DFT results

* Mg$_5$InSb$_4$ in P$\bar{3}$m1, no. 164: DFT (r2SCAN) E$_f$ -0.39 eV per atom